Calculated properties

hydroxyl-terminated α-Al2O3(0001) at a bridging OH coverage of 15.3 nm⁻², Cl atom (in Cl2Hf; bonded to Hf) of the adsorbed product of the step O-H* + O-HfCl3* → (O)2HfCl2* + HCl (earlier: HfCl4 binds at O-H and loses Cl as HCl), coverage 0.73 per nm² by HSE06 ΔSCF on r2SCAN+rVV10 geometries (remark: its lab check passed, but had no case like this; the product may have lower forms) → Cl 2p3/2 core ionization energy (relative to the vacuum level of the surface with no adsorbate, calibrated using one experimental peak) 202.36 eV
Ir(111) slab with a p(2×2) array of O adatoms in threefold fcc positions (¼ monolayer), Cl atom (bonded to Si, and to Ir of the surface) of intact adsorbed SiCl4, coverage 0.98 per nm² by r2SCAN ΔSCF on r2SCAN+rVV10 geometries (remark: its lab check passed, but had no case like this; at best metastable, as a reacted form is lower) → Cl 2p3/2 XPS peak position on a Fermi-referenced binding-energy scale calibrated with one measured line 199.80 eV
α-cristobalite SiO2(101) surface with 4.9 single silanol groups per nm², Cl atom (in Cl2Si; bonded to Si; one of 2 alike) of reacted SiCl2 (turned into Cl2HOSi (with OH from the slab, on Si)), coverage 0.61 per nm² by PBEsol ΔSCF on r2SCAN+rVV10 geometries (remark: its lab check passed, but had no case like this; other products may be lower) → Cl 2p3/2 core ionization energy (relative to the vacuum level of the surface with no adsorbate, calibrated using one experimental peak) 205.52 eV
bare Ru(0001), Cl atom (in Cl3Hf; bonded to Hf, and to Ru of the surface; one of 2 alike) of the adsorbed product of the step HfCl4 → HfCl3* + Cl*, coverage 0.99 per nm² by r2SCAN ΔSCF on r2SCAN+rVV10 geometries (remark: its lab check passed, but had no case like this; the product may have lower forms) → Cl 2p3/2 XPS peak position on a Fermi-referenced binding-energy scale calibrated with one measured line 199.14 eV
Si(100)-2×1 surface saturated with H–Si–Si–NH2 dimers, all oriented the same way within a row, Cl atom (bonded to Si of the surface; accepting an H bond from N) of reacted SiH2Cl2 (split into ClH4NSi (with NH2 from the slab, with no bond to the surface) and Cl (on Si)), coverage 0.85 per nm² by r2SCAN ΔSCF on r2SCAN+rVV10 geometries (remark: its lab check passed, but had no case like this; other products may be lower) → Cl 2p3/2 core ionization energy (relative to the vacuum level of the surface with no adsorbate, calibrated using one experimental peak) 203.43 eV
clean NiSi(010) slab (Miller indices referred to the Pnma cell with b shortest), Cl atom (bonded to Si of the surface) of reacted SiMe2Cl2 (split into C2H6ClSi (on Ni and Si) and Cl (on Si)), coverage 0.89 per nm² by r2SCAN ΔSCF on r2SCAN+rVV10 geometries (remark: its lab check passed, but had no case like this; the thin slab distorts; the surface is metastable, as it has a lower form; other products may be lower) → Cl 2p3/2 XPS peak position on a Fermi-referenced binding-energy scale calibrated with one measured line 198.79 eV
bare amorphous InGaZnO4, Cl atom (bonded to Si; one of 2 alike) of intact adsorbed SiHCl3, coverage 0.86 per nm² by HSE06 ΔSCF on r2SCAN+rVV10 geometries (remark: its lab check passed, but had no case like this; one small patch, and a learned potential made the glass; partly dissociated, with a bond stretched by over 18%; at best metastable, as a reacted form is lower) → Cl 2p3/2 core ionization energy (relative to the vacuum level of the surface with no adsorbate, calibrated using one experimental peak) 205.83 eV
fluorinated m-HfO2(001) with 7.6 bridging F/nm², Cl atom (bonded to Hf, and to Hf of the surface; one of 2 alike) of intact adsorbed HfCl4, coverage 0.95 per nm² by PBEsol ΔSCF on r2SCAN+rVV10 geometries (remark: its lab check passed, but had no case like this; one of several forms of this termination; the surface is metastable, as it has a lower form) → Cl 2p3/2 core ionization energy (relative to the vacuum level of the surface with no adsorbate, calibrated using one experimental peak) 204.73 eV
bare NiAl(110), Cl atom (bonded to Al and 2 Ni of the surface) of reacted SiMeCl3 (split into CH3Cl2Si (on Ni) and Cl (on Al and Ni)), coverage 1.08 per nm² by r2SCAN ΔSCF on r2SCAN+rVV10 geometries (remark: its lab check passed, but had no case like this; other products may be lower) → Cl 2p3/2 XPS peak position on a Fermi-referenced binding-energy scale calibrated with one measured line 198.90 eV
bare β-Si3N4(0001), Cl atom (bonded to H, and to Si of the surface) of intact adsorbed HCl, coverage 0.67 per nm² by PBEsol ΔSCF on r2SCAN+rVV10 geometries (remark: its lab check passed, but had no case like this; the surface is metastable, as it has a lower form; at best metastable, as a reacted form is lower) → Cl 2p3/2 core ionization energy (relative to the vacuum level of the surface with no adsorbate, calibrated using one experimental peak) 207.60 eV
bare W(110), Cl atom (in Cl4Ta; bonded to Ta) of reacted TaCl5 (split into Cl4Ta (on W) and Cl (on W)), coverage 0.88 per nm² by PBEsol ΔSCF on r2SCAN+rVV10 geometries (remark: its lab check passed, but had no case like this; other products may be lower) → Cl 2p3/2 XPS peak position on a Fermi-referenced binding-energy scale calibrated with one measured line 198.49 eV
bare Mo(110), Cl atom (bonded to 3 Mo of the surface) of the adsorbed product of the step BCl3 → BCl2* + Cl*, coverage 0.89 per nm² by r2SCAN ΔSCF on r2SCAN+rVV10 geometries (remark: its lab check passed, but had no case like this; the product may have lower forms) → Cl 2p3/2 XPS peak position on a Fermi-referenced binding-energy scale calibrated with one measured line 199.41 eV
bare RuAl(110), Cl atom (bonded to Al and 2 Ru of the surface) of reacted WOCl4 (split into Cl3OW (on Al and Ru) and Cl (on Al and Ru)), coverage 1.00 per nm² by RPBE ΔSCF on r2SCAN+rVV10 geometries (remark: its lab check passed, but had no case like this; other products may be lower) → Cl 2p3/2 XPS peak position on a Fermi-referenced binding-energy scale calibrated with one measured line 198.69 eV
bare Rh(111) slab, Cl atom (bonded to Nb, and to Rh of the surface; one of 2 alike) of intact adsorbed NbCl5, coverage 1.01 per nm² by RPBE ΔSCF on r2SCAN+rVV10 geometries (remark: its lab check passed, but had no case like this; at best metastable, as a reacted form is lower) → Cl 2p3/2 XPS peak position on a Fermi-referenced binding-energy scale calibrated with one measured line 198.60 eV
pristine (001) facet of C54-type TiSi2, Cl atom (bonded to Ti and Si of the surface) of reacted Si2Cl6 (split into Cl2Si2 (on Si and Ti), 3 × Cl (on Ti) and Cl (on Si and Ti)), coverage 0.64 per nm² by RPBE ΔSCF on r2SCAN+rVV10 geometries (remark: its lab check passed, but had no case like this; the thin slab distorts; the surface is metastable, as it has a lower form; other products may be lower) → Cl 2p3/2 XPS peak position on a Fermi-referenced binding-energy scale calibrated with one measured line 198.35 eV
clean TiN(100), Cl atom (bonded to Ti, and to Ti of the surface; one of 4 alike) of intact adsorbed TiCl4, coverage 0.86 per nm² by RPBE ΔSCF on r2SCAN+rVV10 geometries (remark: its lab check passed, but had no case like this) → Cl 2p3/2 XPS peak position on a Fermi-referenced binding-energy scale calibrated with one measured line 199.13 eV
clean MgO(100), Cl atom (bonded to Si, and to Mg of the surface; Cl-Si 2.13 Å, Cl-surface Mg 2.74 Å) of intact adsorbed Si2Cl6, coverage 0.71 per nm² by r2SCAN ΔSCF on r2SCAN+rVV10 geometries (remark: its lab check passed, but had no case like this; a bond of the surface opens) → Cl 2p3/2 core ionization energy (relative to the vacuum level of the surface with no adsorbate, calibrated using one experimental peak) 204.05 eV
bare CoSi2(111), ending in a Si-Co-Si trilayer, Cl atom (bonded to Hf, and to Si of the surface; one of 2 alike) of intact adsorbed HfCl4, coverage 0.91 per nm² by PBEsol ΔSCF on r2SCAN+rVV10 geometries (remark: its lab check passed, but had no case like this; at best metastable, as a reacted form is lower) → Cl 2p3/2 XPS peak position on a Fermi-referenced binding-energy scale calibrated with one measured line 198.85 eV